Calculated properties

the F-terminated α-cristobalite SiO2(101) surface (4.9 F/nm²) after replacement of 1.8 O atoms per nm² with 2 F each (1.63 nm² supercell) was studied in r2SCAN+rVV10 (remark: from a provisional projection), where its mean F-Si ICOHP (added F bonded to 1 Si) equals -9.11 eV and its mean F-Si bond order ICOBI (added F bonded to 1 Si) equals 0.67.
the gas-phase reaction Mg(NCO)2 → Mg(NCO) + NCO was studied in a collision-limit estimate on ωB97M(2)//PBE0-D3(BJ) (remark: not checked against measurements), where its log10 of an upper bound on the high-pressure rate constant in s⁻¹ (200 °C) equals -31.1, its log10 of an upper bound on the high-pressure rate constant in s⁻¹ (300 °C) equals -22.4 and its log10 of an upper bound on the high-pressure rate constant in s⁻¹ (400 °C) equals -16.3.
Within ωB97M-V/SMD//B3LYP-D4, the first transition state in the aqueous cleavage of the Si-N bond of Si(OSiH3)2(NH2)-NHSiH3 (a cluster model of silicon oxynitride) by OH⁻ (3 further explicit waters, etchant at 1 mol/L, associative path; at this point: Si-O forms) is found to have a Si-N Wiberg bond order (bond to the leaving group) of 0.77, an intrinsic atomic orbital charge on the central Si of 1.82 e, an intrinsic atomic orbital charge on the leaving N of -1.19 e and a Si-O Wiberg bond order (forming bond) of 0.10.
gaseous dmp⁻ (singlet, anion of: 3-dimethylaminopropyl radical) was studied in ωB97X-D3(BJ), where its zero-point energy equals 4.403 eV.
the surface reaction CH2CHCO(ads) + O(ads) → CHCHCO(ads) + OH(ads) on Co(0001) was studied in harmonic transition-state theory on r2SCAN+rVV10//rev-vdW-DF2 (remark: the same calculation in rev-vdW-DF2 missed its lab check on barriers), where its log10 of the forward rate constant in s⁻¹ (200 °C, per site at unit coverages) equals 3.4, its log10 of the forward rate constant in s⁻¹ (300 °C, per site at unit coverages) equals 5.1, its log10 of the forward rate constant in s⁻¹ (400 °C, per site at unit coverages) equals 6.4 and its log10 of the backward rate constant in s⁻¹ (300 °C, per site at unit coverages) equals 5.4.
the gas-phase reaction Al(CH3)3 + SiH(OSiH3)3 → Al(Si(OSiH3)3)(CH3)2 + CH4 (second reactant: a molecular model of a hydride; surface modeled: silica) was studied in PW6B95-D3(BJ)//ωB97X-D3(BJ) (remark: not checked against measurements; the new group bends back onto the metal, which a surface may not allow), where its reaction enthalpy at 298 K equals 0.9 kJ/mol.
Within PBE0-D3(BJ)//ωB97X-D3(BJ), the gas-phase reaction Hf(CH3O)(MeCp)2(CH3) + Si(OH)(NH2)3 → Hf(OSi(NH2)3)(MeCp)2(CH3) + CH3OH (second reactant: a molecular model of a silanol on nitride; surface modeled: silicon nitride) (remark: not checked against measurements) is found to have an activation enthalpy at 298 K (from separated reactants, singlet path) of -11.1 kJ/mol.
Within r2SCAN, the Sb_Si defect in beta-N4Si3 in P63/m (lowest-energy structure taken separately for each charge) (remark: not checked against measurements) is found to have a relaxation volume (charge -1, Fermi level at the valence band top) of 9.1 Å³, a relaxation volume (charge -1, Fermi level at the conduction band bottom) of 6.8 Å³, a slope of the formation energy with tensile biaxial strain in the (001) plane (charge -1, Fermi level at the valence band top) of -340 meV/%, a slope of the formation energy with tensile strain under uniaxial stress along [100] (charge -1, Fermi level at the valence band top, minimum over orientations) of -241 meV/% and a slope of the formation energy with tensile strain under uniaxial stress along [100] (charge -1, Fermi level at the valence band top, maximum over orientations) of 25 meV/%.
Within PBE0-D3(BJ), gaseous [W(OH)5]2 (remark: a ground state's spin is unsure) is found to have a dipole moment of 0.75 D, a HOMO energy of -5.59 eV, a computed HOMO-LUMO gap of 3.51 eV, a zero-point energy of 372.3 kJ/mol, a standard entropy at 298 K of 581 J/(mol K) and a harmonic wavenumber of the strongest infrared band of 610 cm-1.
Within B2GP-PLYP-D3(BJ)//ωB97X-D3(BJ), the gas-phase dissociative ionization e⁻ + GeH2F2 → GeH2F⁺ + F + 2 e⁻ (remark: not checked against measurements) is found to have a thermochemical threshold energy at 0 K of 13.74 eV.
Within r2SCAN, an O vacancy near the interface of amorphous HfO2 on amorphous InGaZnO4 (5.6 Å into the amorphous HfO2 from interface 2, total charge +1, reaction: H in the O vacancy → the vacancy + H on a nearby anion) (remark: one path at one site in one model; may include a change elsewhere in the stack; not checked against measurements) is found to have a forward barrier of 2.34 eV.
Within ωB97M-V//ωB97X-D3(BJ), the gas-phase dissociative ionization e⁻ + RhH(PF3)4 → Rh(PF3)4 + H⁺ + 2 e⁻ (remark: not checked against measurements) is found to have a thermochemical threshold energy at 0 K of 16.70 eV.
Within r2SCAN+rVV10, the reaction MoCl5 → MoCl5* (between the inhibitors) at a full inhibitor layer of iodoethane (bound by EtI → C2H4* + I* + ½ H2; 2.7 per nm²) on pristine W(110) (surface cell area 1.48 nm²) (remark: not checked against measurements; the inhibitors move aside, over an unknown barrier) is found to have a reaction energy (from the separated reactants to the adsorbed products) of -2.60 eV.
Within r2SCAN+rVV10, an antipolar Pbca Hf0.5Zr0.5O2 (001) slab in vacuum (2 cation layers) (bare slab with cations ordered in alternating Hf and Zr planes, Miller indices for a 10.0 × 5.2 × 5.1 Å cell) (remark: not checked against measurements; the film left that phase as it relaxed, and what it became depends on the search) is found to have a mean bond length in cation layer 1 (counted from the face with the higher vacuum level) of 2.036 Å and a mean bond length in cation layer 2 (counted from the face with the higher vacuum level) of 2.054 Å.
Within PBEsol on rescaled r2SCAN geometries, a free-standing 0.37 nm thick (111) film of TiN in Fm-3m (3 atomic layers, both faces Ti-terminated) (remark: not checked against measurements) is found to have an excess energy over the bulk crystal (0 K, surplus atoms referred to Ti metal) of 0.612 eV/atom and an excess energy per nominal surface area (0 K, surplus atoms referred to Ti metal) of 1.92 J/m².
Within harmonic transition-state theory on r2SCAN+rVV10//rev-vdW-DF2, H atom transfer from adsorbed SiHF3 to the Si-terminated C54-TiSi2(111) surface, leaving SiF3* (remark: the same calculation in rev-vdW-DF2 missed its lab check on barriers; DFT didn't follow the whole path) is found to have a log10 of the backward rate constant in s⁻¹ (300 °C, per site at unit coverages) of 5.2 and a log10 of the reaction probability per collision from the gas (300 °C) of -4.1.
Within r2SCAN+rVV10//rev-vdW-DF2, COH(ads) → CO(ads) + H(ads) on Al-terminated γ-TiAl(110) (remark: not checked against measurements; the slab's lower magnetic state isn't used) is found to have a reaction energy (each species adsorbed separately) of -0.92 eV.
The reaction Si-Si + HF → Si-F + H-Si of one molecule with one Si-Si bond in a-Si:H supercell of composition H12Si108 (hydrogen atomic fraction 10%) (one site selected for a low TS, d(Si–Si) = 2.49 Å, neighbors: 4 Si (attacked atom), 4 Si (leaving atom), angles to the bond at the leaving atom = 82°, 111°, 132°) was studied in transition-state theory on r2SCAN+rVV10 (remark: not checked against measurements; a learned potential made the glass; other bonds change too; may be several orders of magnitude too high; the highest of 2 saddles; no tunnelling or back reaction), where its log10 of the rate constant in s⁻¹ (once the molecule is beside the bond, 25 °C) equals 0.9.
bond cleavage in AlH(CH3)2* yielding AlH(CH3)* and CH3* on the Al-terminated θ-CuAl2(001) facet with a pre-existing Cu adlayer of 21.9 atoms per nm² (supercell area of 1.46 nm²) was studied in RPBE//rev-vdW-DF2 (remark: the surface itself rearranges; a bond is so stretched that an adsorbate may be little more than its pieces; the layer rearranges into a lower form than its reference; an adsorbed state may be short-lived; the layer has a lower arrangement that the search missed; counts from the reactant's rearranged layer; the top may be too high, as its layer is in a higher form than the reactant's; the layer is metastable), where its reverse activation barrier from the separately adsorbed products equals 0.21 eV.
The Fe_B defect in cubic BN in F-43m (1×10^20 uncharged defects per cm³, each with 5 unpaired electrons) was studied in PBEsol (partly with r2SCAN force constants) + T-matrix and Boltzmann transport (remark: the same calculation in r2SCAN missed its lab check; leaves out scattering by the defect's spin or reorientation), where its lattice thermal conductivity at 300 K (with only the defect's mass change) equals 390 W/(m K) and its lattice thermal conductivity at 300 K (with only the defect's force-constant change) equals 465 W/(m K).
The reaction MoO2(acac)2 → MoO(acac)2* + O* (MoO2(acac)2 = bis(acetylacetonato)dioxomolybdenum) at a full inhibitor layer of aniline (bound by aniline → C6H6N* + ½ H2; 2.6 per nm²) on bare Mo(110) (1.54 nm² cell, gas at 10 Pa) was studied in transition-state theory on r2SCAN+rVV10 (remark: not checked against measurements; from a constrained structure, not a true saddle; with estimated vibrations), where its Arrhenius activation energy of the reaction from the adsorbed state (250 °C) equals 0.73 eV, its log10 of the prefactor of the reaction from the adsorbed state in s⁻¹ (250 °C) equals 9.4, its log10 of the rate constant of the reaction from the adsorbed state in s⁻¹ (250 °C) equals 2.5, its log10 of the reverse rate constant in s⁻¹ (250 °C) equals -0.6 and its log10 of the forward rate per site in s⁻¹, ignoring the reverse reaction (250 °C) equals -1.7.
A Si dangling bond (backed by two O and one Si) (charge +1; 1.0 Å into the amorphous SiO2 from the interface; nearest its centre are Si at 0.0 Å, O at 1.6 Å and O at 1.6 Å) in a stack of SiO2 on (110) silicon was studied in PBEsol on HSE06 geometries (remark: atoms' shifts narrowly missed their lab check; one small model of the interface), where its initial-state O 1s binding-energy shift caused by the defect (one atom 3.1 Å from the defect's centre) equals 0.64 eV, its initial-state O 1s binding-energy shift caused by the defect (one atom 3.4 Å from the defect's centre) equals 0.57 eV, its initial-state Si 2p binding-energy shift caused by the defect (mean over 2 atoms 3.6 Å from the defect's centre) equals 0.52 eV, its initial-state O 1s binding-energy shift caused by the defect (one atom 3.7 Å from the defect's centre) equals 0.57 eV, its initial-state O 1s binding-energy shift caused by the defect (one atom 3.8 Å from the defect's centre, the lower in value of 2 sorts there) equals 0.43 eV and its initial-state O 1s binding-energy shift caused by the defect (one atom 3.8 Å from the defect's centre, the higher in value of 2 sorts there) equals 0.53 eV.
water attack on SiF3–OB(OH)2 with Si–O bond rupture in the aqueous phase (molecular model of borosilicate glass) (associative reaction in pure water with 3 more waters included explicitly) was studied in ωB97M-V/C-PCM//B3LYP-D4 (remark: this method missed its lab check; in ωB97M-V/SMD it lies below a neighboring minimum, so is no barrier from that side), where its Gibbs energy of the second transition state relative to the separated reactants (H transfer, 25 °C) equals 14.7 kJ/mol and its Gibbs energy of the fourth transition state relative to the separated reactants (Si-O breaks, 25 °C) equals 20.5 kJ/mol.
A surface O atom (bonded to 2 Al, and to Ge of the adsorbate; 0.1 Å above the adsorbate-free surface's top heavy atom) beside reacted GeCl4 (split into Cl3Ge (on Al and O) and Cl (on Al)) on clean α-Al2O3(0001) (coverage 0.73 × 10¹⁴ cm⁻²) was studied in PBEsol ΔSCF on r2SCAN+rVV10 geometries (remark: its lab check passed, but had no case like this; other products may be lower), where its core-level O 1s binding energy (from the vacuum level of the adsorbate-free surface, calibrated to one measured line) equals 537.36 eV and its core-level O 1s binding-energy shift (relative to the substrate's own line) equals 1.89 eV.
Within TASK on r2SCAN geometries, In2O3 in the Ia-3 structure with 1.56% substitution of In by Sn (4.8×10²⁰ cm⁻³) (periodic neutral impurity centers of point group -3, first coordination shell of 6 O, pristine r2SCAN lattice vectors, non-SOC calculation) (remark: not checked against measurements; another form is close in energy, and other methods may prefer it) is found to have a Fermi level above the conduction band edge (undoped host with as many electrons in rigid bands) of 0.758 eV and a density of states at the Fermi level (undoped host with as many electrons in rigid bands) of 1.1e+21 per eV per cm³.
Within r2SCAN with semicore states, a Zn atom (bonded to 4 O at 1.94 to 2.08 Å) in non-crystalline In–Ga–Zn oxide with [In]:[Ga]:[Zn] = 1:4:1 (quenched sample no. 2, free of defects) (remark: such values missed their lab check; a learned potential made the glass) is found to have a quadrupole coupling C_Q of ⁶⁷Zn of 19.4 MHz.
Within r2SCAN-D4/SMD//B3LYP-D4 with 12 explicit outer waters, the aqueous equilibrium [PbF3]⁻ + F⁻ + H2O ⇌ [PbF4(H2O)]²⁻ (remark: the same calculation in ωB97M-V/SMD missed its lab check; the method's mean absolute error on like measurements is 1.9 log units) is found to have a log10 of the binding constant at 25 °C of -1.2.
HfO2 (Pca2₁) ((001) orientation, +3% biaxial strain, uniform P reversal, SA pathway (O across the cation planes) via Pbcm) was studied in r2SCAN+rVV10 (remark: this method missed its lab check; real films switch at far lower fields), where its intrinsic coercive field from the path's steepest slope (forward) equals 16.4 MV/cm and its intrinsic coercive field from the path's steepest slope (backward) equals 16.4 MV/cm.
Within r2SCAN+rVV10, a short-circuited Ag(111)/Hf0.5Zr0.5O2(111)/Ag(111) capacitor with the film in the ferroelectric Pca2_1 phase (ferroelectric: ordered alloy, 6 cation layers, single domain, electrodes: FCC Ag strained to the ferroelectric, interfaces: abrupt, polarization reference: cubic fluorite) (remark: not checked against measurements) is found to have a mean out-of-plane polar cation-anion offset in the bulk of 0.17 Å.
the breaking of the Ga-O bond in a cluster model of Ga2O3, GaF2(H2O)-OGa(OH)2(H2O), on reaction with OH⁻ in the aqueous phase (microsolvated by 3 additional H2O, c(etchant) = 1 mol/L, bond hydrolysis) was studied in ωB97M-V/C-PCM//B3LYP-D4 (remark: this method missed its lab check; includes the metal's uptake of water; the metal may hold too few waters; forms with a further bridge, which can be much lower, were left out), where its Gibbs energy of the reactant complex relative to the separated reactants (25 °C) equals -98.3 kJ/mol, its Gibbs energy of the transition state relative to the separated reactants (Ga-O breaks, 25 °C) equals -71.3 kJ/mol and its Gibbs energy of the product complex relative to the separated reactants (25 °C) equals -71.7 kJ/mol.
The reaction O-[C4H12NSi]* + HfCl4 → O-HfCl3* + [C4H12NSi]Cl at a full inhibitor layer of bis(dimethylamino)dimethylsilane (bound by SiMe2(NMe2)2 + H* → SiC4H12N* + C2H7N; 1.4 per nm²) on Cu2O(100) with 5.6 bridging OH/nm² (model of native copper oxide) (in-plane cell area 1.43 nm², pressure of the gas 10 Pa) was studied in transition-state theory on r2SCAN+rVV10 (remark: not checked against measurements; with estimated vibrations), where its log10 of the prefactor of the reaction from the adsorbed state in s⁻¹ (250 °C) equals 13.1 and its log10 of the rate constant of the reaction from the adsorbed state in s⁻¹ (250 °C) equals -7.7.
A Ga atom (bonded to 4 O; 3.70 Å from the defect) at an O vacancy holding one H (charge +1; as H on metal; the missing O was bonded to 2 Ga and 1 Zn; nearest metals Ga at 1.7 Å, Zn at 1.8 Å, Ga at 2.8 Å, Zn at 3.4 Å and Ga at 3.7 Å) in low-density amorphous InGaZnO4 (5.24 g/cm³) was studied in LAK on r2SCAN geometries (remark: such values missed their lab check; a learned potential made the glass; the structure isn't a minimum in HSE06; includes a lasting rearrangement of the glass), where its quadrupole coupling C_Q of ⁷¹Ga equals -16.7 MHz.